DFT results

At the v2-sregTM level, the neutral point defect V(Sr) (site 3 of 3) in Fe4CaSr3O12 [Amm2] (40-atom cell) (remark: doubtful) shows a net spin magnetization integrated over the cell of 28.46 Bohr magnetons.
At the SOGGA level, a vanadium-for-Mg substitution in B1 magnesium selenide (1 in 16) shows a net spin magnetization integrated over the cell of 3 Bohr magnetons and a max. atomic spin moment ms of 2.504 Bohr magnetons.